DFT-r2SCAN predicts that SrPt3Sn2 (P6/mmm) has an atomic volume of 21.3 A^3/atom.